{"compound": "D022 TaPd3", "space_group": "I4/mmm", "method": "r2SCAN meta-GGA", "shear modulus μ [GPa]": 92, "E [GPa]": 245}
{"compound": "Zr2In3", "space_group": "P4/m", "system": "(210) surface", "method": "r²SCAN+rVV10", "vacuum work function [eV]": 4.1}
{"compound": "Cu2GeSeS2", "space_group": "Imm2", "method": "the study of doping limits (r²SCAN+rVV10, against HSE06's band edges)", "upper limit of the Fermi level under n-type doping, measured down from the CBM [eV]": -0.10, "p-type Fermi-level pinning energy above the valence-band maximum [eV]": -0.51, "higher of the two doping limits, each measured into the gap from its band edge [eV]": -0.10}
{"compound": "Zn4CoSn3P16O48", "space_group": "P1", "method": "r2SCAN meta-GGA", "density ρ [g/cm^3]": 3.44, "energy above the lowest-energy combination of other phases [meV atom⁻¹]": 68, "E_coh [eV atom⁻¹]": 5.05}
{"compound": "Ca3InO", "space_group": "Pm-3m", "system": "(100) facet", "method": "RPBE", "remark": "on the Ca2O side of (100), nearest to Ca and In", "RPBE energy of H2 fragments coadsorbed on neighboring sites [eV]": -0.40}
{"compound": "FeCo14Ga", "space_group": "Cmmm", "method": "r2SCAN meta-GGA", "V/N [Å^3/atom]": 11}
{"compound": "K4SnSe4", "space_group": "Pnma", "method": "HSE06 hybrid DFT", "calculated minimum direct band gap [eV]": 2.67}
{"compound": "InTaO4", "space_group": "Cmcm", "method": "r2SCAN meta-GGA", "shear modulus μ [GPa]": 38, "E [GPa]": 97}
{"compound": "BaLa2O4", "space_group": "Pnma", "method": "HSE06 hybrid DFT", "calculated minimum direct band gap [eV]": 4.61}
{"compound": "BaCrF5", "space_group": "P2_12_12_1", "method": "r²SCANh", "calculated band gap [eV]": 5.2}
{"compound": "K2CuCl3", "space_group": "Pnma", "method": "HSE06 hybrid DFT", "calculated band gap [eV]": 4.0}
{"compound": "Zr7MoO16", "space_group": "P1", "method": "r2SCAN meta-GGA", "V/N [Å^3/atom]": 11}
{"compound": "HfGeO4", "space_group": "I41/a", "system": "compare: mixture", "method": "LDA against the same mixture relaxed again", "formation energy with respect to competing phases (LDA) [meV atom⁻¹]": -14}
{"compound": "SmCo4Sn6", "space_group": "I-42m", "method": "r²SCAN+rVV10", "remark": "4f moments left out", "largest atom-resolved magnetic moment [μB]": 0.54, "saturation magnetization [T]": 0.11, "magnitude of the spin polarisation of the Fermi-level density of states [%]": 8, "energy gain of the FM state over the most stable alternative spin configuration [meV per magnetic atom]": 10}
{"compound": "Bi24V2O41", "space_group": "P222", "system": "Pb replacing Bi (Pb_Bi)", "method": "r²SCAN, against HSE06's band edges", "position of the defect's donor level below E_CBM [eV]": 1.75, "depth of the defect's deepest level from the nearer band edge [eV]": 1.05, "dopant acceptor level above the VBM [eV]": 1.05}
{"compound": "RuIn2", "space_group": "P4/mmm", "method": "RPA on RPBE's orbitals, for r²SCAN's lowest face", "surface energy γ (RPA) [J/m²]": 1.33}
{"compound": "YZn3Ga", "space_group": "I4mm", "method": "r2SCAN meta-GGA", "bulk modulus [GPa]": 87}
{"compound": "NiTi2O5", "space_group": "Cmcm", "system": "(110) facet, slab: large", "method": "r2SCAN meta-GGA", "adsorption energy E_ads of H at the r2SCAN level [eV]": 0.33}
{"compound": "InTa3O9", "space_group": "P2_1/m", "method": "r2SCAN meta-GGA", "V/N [Å^3/atom]": 12}
{"compound": "Ag2MgGeSe4", "space_group": "I-4", "system": "interstitial Ni", "method": "r²SCAN+rVV10, against HSE06's band edges", "position of the defect's donor level below E_CBM [eV]": 0.85, "depth of the defect's deepest level from the nearer band edge [eV]": 0.73}
{"compound": "Sr2Mg2Bi3", "space_group": "C2/m", "method": "r²SCAN+rVV10", "shear modulus μ [GPa]": 23, "E [GPa]": 56}
{"compound": "LiHfON", "space_group": "I4_1md", "method": "HSE06 hybrid DFT", "calculated minimum direct band gap [eV]": 4.19, "calculated band-gap energy (incl. SOC) [eV]": 3.75}
{"compound": "ordered CaZr0.25Ti0.75O3", "space_group": "P-1", "method": "HSE06 hybrid DFT", "V/N [Å^3/atom]": 12}
{"compound": "Mg2Al2Ti5O15", "space_group": "C2/m", "method": "r2SCAN meta-GGA", "V/N [Å^3/atom]": 10}
{"compound": "Ca23CuHf4O32", "space_group": "Cm", "system": "(110) surface", "method": "r2SCAN meta-GGA", "remark": "may be polar", "surface energy [J/m²]": 0.8}
{"compound": "YSb3Se6", "space_group": "P2_1/m", "method": "DD-r²SCANH with spin-orbit coupling", "difference between the lowest direct and fundamental band gaps (E_dir − Eg) in DD-r2SCANH [eV]": 0.06}
{"compound": "FeMo17N36", "space_group": "Cm", "method": "r2SCAN meta-GGA", "ΔHf [eV atom⁻¹]": -0.3}
{"compound": "Ba2FeUO6", "space_group": "I4/mmm", "method": "r²SCAN+U", "density ρ [g/cm^3]": 7.35, "energy above the lowest-energy combination of other phases [meV atom⁻¹]": 22}
{"compound": "Y3Pt4Ga7", "space_group": "C2/m", "system": "ISPIN = 1", "method": "r²SCAN+rVV10", "density ρ [g/cm^3]": 10.12, "E_coh [eV atom⁻¹]": 5.16, "DOS(EF) [per eV per atom]": 0.419}
{"compound": "BiIn3S4", "space_group": "Cc", "system": "Pd replacing In (PdIn)", "method": "the study of a defect in HSE06 (on r²SCAN+rVV10's structures)", "EC − ED (HSE06) [eV]": 0.41, "defect acceptor ionization energy EA − EV calculated with HSE06 [eV]": 0.79, "deepest defect transition level measured from the nearer of the VBM and CBM (HSE06) [eV]": 0.57}
{"compound": "TbNiZn", "space_group": "P-62m", "system": "(11-21) facet, slab: large", "method": "r2SCAN meta-GGA", "ΔE_OH* (r2SCAN) [eV]": -2.13, "ΔE_OOH* (r2SCAN) [eV]": 1.86, "adsorption energy of OH relative to that of OOH at the r²SCAN level [eV]": -3.988}
{"compound": "DyMg4O(BO3)3", "space_group": "Cm", "system": "(010) facet", "method": "band alignment in G0W0 (on r²SCAN's bands)", "remark": "from the mean of two faces 1.0 eV apart; a learned potential puts a cut that couldn't be used 0.33 J/m² lower; the crystal distorts in a learned potential; 4f levels left out", "G0W0 ionization potential of the most stable surface [eV]": 9.01, "EA (G0W0, most stable surface) [eV]": 1.58}